{"formula": "the gas-phase ligand exchange Ta(CH3)2Cl3 + Al(CH3)3 → Ta(CH3)3Cl2 + Al(CH3)2Cl", "xc": "PW6B95-D3(BJ)//ωB97X-D3(BJ)", "remark": "not checked against measurements", "ΔHr(T = 298 K) [kJ mol⁻¹]": -16.9}
{"formula": "gas-phase ligand-exchange reaction WH3Br2 + BH3 → WH4Br + BH2Br", "xc": "r²SCAN-D4//ωB97X-D3(BJ)", "remark": "not checked against measurements; strong spin-orbit coupling is left out", "ΔHr(T = 298 K) [kJ mol⁻¹]": 68.3}
{"formula": "gas-phase oxidative addition Ir(EtCp)(CO) + SiH4 → IrH(EtCp)(SiH3)(CO)", "xc": "ωB97M-V//ωB97X-D3(BJ)", "remark": "this method missed its lab check on transition metals' reaction enthalpies; strong spin-orbit coupling is left out", "ΔHr(T = 298 K) [kJ mol⁻¹]": -295.7, "ΔrG(100 °C, 1 bar) [kJ mol⁻¹]": -232.2, "ΔrG(200 °C, 1 bar) [kJ mol⁻¹]": -215.3, "ΔrG(300 °C, 1 bar) [kJ mol⁻¹]": -198.5, "ΔrG(400 °C, 1 bar) [kJ mol⁻¹]": -181.9}
{"formula": "the gas-phase ligand exchange Ir(EtCp)(CO)2 + AlH3 → IrH(CO)2 + AlH2(EtCp)", "xc": "PBE0-D3(BJ)//ωB97X-D3(BJ)", "remark": "not checked against measurements", "ΔHr(T = 298 K) [kJ mol⁻¹]": 109.1}
{"formula": "gas-phase addition of SiH4 to Mo((CH3)3CN)2(N(CH3)2)2 giving Mo((CH3)3CNH)((CH3)3CN)(N(CH3)2)2(SiH3)", "xc": "PW6B95-D3(BJ)//ωB97X-D3(BJ)", "remark": "not checked against measurements", "ΔHr(T = 298 K) [kJ mol⁻¹]": 25.4}
{"formula": "gas-phase oxidative addition Ir(EtCp)(CO) + SiH2Cl2 → Ir(SiH2Cl)(EtCp)Cl(CO)", "xc": "r²SCAN-D4//ωB97X-D3(BJ)", "remark": "the same calculation in ωB97M-V missed its lab check on transition metals' reaction enthalpies; strong spin-orbit coupling is left out", "ΔHr(T = 298 K) [kJ mol⁻¹]": -214.2}
{"formula": "homogeneous gas-phase protolytic reaction between W(OH)2Br3 and H2O producing W(OH)3Br2 and HBr", "xc": "PW6B95-D3(BJ)//ωB97X-D3(BJ)", "remark": "the same calculation in ωB97M-V missed its lab check on transition metals' reaction enthalpies; strong spin-orbit coupling is left out", "ΔHr(T = 298 K) [kJ mol⁻¹]": 16.2}